Simulation summary

hydroxylated α-cristobalite SiO₂(101) with 4.9 single silanols per nm², reaction O-Cu(hfac)* + HCOOH → O-Cu(O2CH)* + Hhfac (co-reactant's ligand exchange; following O-H* + Cu(hfac)2 → O-Cu(hfac)* + Hhfac; the grafted Cu is bonded to one O of the surface), 1.63 nm² cell | ωB97M-V//r2SCAN+rVV10 (remark: r2SCAN+rVV10 missed its lab check on barriers; a higher saddle may lie on the way; the saddle may be that of another motion) | energy barrier from a local minimum to a saddle point, largest along the path 1.08 eV | apparent activation energy (TS relative to the separated reactants) -0.12 eV | ΔE‡_rev, largest rise from a minimum to a saddle 0.12 eV | max(E_j − E_i) over all states i and later states j of the reaction path, including the desorbed state 2.08 eV
CH₃-Si(111) (every atop Si site bearing one CH₃), etch step (*Si)3Si(CH3) + HCl(g) → (*Si)3SiCl + CH4(g) (HCl replacing CH3), 1.15 nm² cell | rev-vdW-DF2//r2SCAN+rVV10 (remark: r2SCAN+rVV10 missed its lab check on barriers; a lower path may exist) | E_a (from the adsorbed state) 2.02 eV | E(TS) − E(separated reactants) 1.89 eV | reverse activation energy relative to the adsorbed products 3.27 eV | max(E_later − E_earlier) over all pairs of states on the reaction pathway, desorption included 2.02 eV